Simulation summary

DFT-r2SCAN gives GeIn₂S₂Te₂ [I4̄m2] a D_calc of 5.540 g/cm3, a mean nearest-neighbour (NN) spacing of 2.769 Å, a unit-cell edge length a of 5.674 Å, a unit cell dimension c of 11.57 Å and an average of the 6 shortest interatomic distances from the In site of 2.820 Å.
DFT-PBE gives Ga₃Al₂As₄P [R3m] a D_calc of 4.278 g/cm3, a mean nearest-neighbour (NN) spacing of 2.450 Å, a unit-cell edge length a of 4.026 Å, a unit cell dimension c of 49.26 Å and an average of the 4 shortest interatomic distances from the P site of 2.427 Å.